Computed values

formula	symmetry	case	method	remark	result
Ga2AlP2Sb	No. 156	-	MACE-MPA-0 (machine-learned potential)	-	volume per atom 23.7 Å3/atom
TiSnS4	-	ultrathin sheet, +2.4% biaxial strain in its plane	GGA-PBE	-	electron affinity (EA) 6.35 eV
B1 indium nitride	-	+1.5% uniaxial strain along [001]	r²SCAN	-	lowest Γ-point phonon frequency excluding acoustic modes (imaginary reported as negative) 224.9 1/cm
SrCa2F6	No. 164	-2.4% biaxial strain in the (0001) plane	GGA-PBEsol	without LO-TO splitting	highest Γ-point phonon frequency 391 1/cm